At the r2SCAN+rVV10 level, Sn2BaS3 (space group C2/c) shows a hole mass m_h at 14 degrees from [101] of 0.51 mₑ, a hole effective mass along b of 0.58 mₑ and a hole mass m_h at 11 degrees from [10−1] of 3.4 mₑ.

At the r2SCAN+rVV10 level, potassium dithiomolybdate (space group C2/c) shows a pressure coefficient of the band gap dE_g/dP of -110 meV/GPa, a computed ∂E_g/∂(ln V) of 2.22 eV, a computed a_V (lowest direct gap) of 1.22 eV and a bulk modulus −V(∂P/∂V) of 20.1 GPa.